At the TASK level, an interstitial O atom near the interface of Al₂SiO₅ with GaN(0001) (1.3 Å into the GaN from interface 2, the N face, (000-1), of GaN against Al2SiO5, bonded to 4 Ga at charge +2, bonded to 3 Ga at charge -2) (remark: one site in one model; shallow levels aren't counted; includes a wider rearrangement of the stack; the defect moves or rebonds away from this site; its depth differs with its charge) shows a stable charge state at the VBM of GaN of 2 e and a q(EF = E_CBM), GaN of -2 e.
At the DFT-r2SCAN level, Ge on Ga's site with added H near the interface of Si3N4 on the polar faces of GaN (3.2 Å into the GaN from interface 1, the Ga face, (0001), of GaN against Si3N4) (remark: one site in one model; shallow levels aren't counted; the passivant doesn't stay bonded at the defect; its depth differs with its charge) shows a stable charge state at the VBM of GaN of 2 e and a q(EF = E_CBM), GaN of 0.00 e.
At the DFT-r2SCAN level, a Ga vacancy with added H near the interface of Al₂O₃ on GaN(0001) (3.4 Å from the Al₂O₃/Ga-face GaN(0001) interface (interface 1), on the GaN side) (remark: one site in one model; shallow levels aren't counted; the defect moves or rebonds away from this site; includes a wider rearrangement of the stack) shows a stable charge state at the VBM of GaN of 4 e and a q(EF = E_CBM), GaN of -2 e.
At the DFT-HSE06 level, a Ga-site vacancy close to the SiO₂/GaN(11̄00) interface (GaN side of interface 1, depth 6.3 Å, 4 N first neighbours) (remark: one site in one model; shallow levels aren't counted; the defect moves or rebonds away from this site) shows a stable charge state at the VBM of GaN of 3 e and a q(EF = E_CBM), GaN of -3 e.
According to DFT-r2SCAN, V_O near the HfO₂/GaN(0001) interface (depth 1.9 Å in a-HfO₂ from interface 2 with the N face (0001̄) of GaN, site with 2 Hf neighbours) (remark: one site in one model; shallow levels aren't counted; a nearby site is lower; a lower state of another sort isn't counted; includes a wider rearrangement of the stack; a lower structure may be missing) has a stable charge state at the VBM of GaN of 2 e and a q(EF = E_CBM), GaN of 1 e.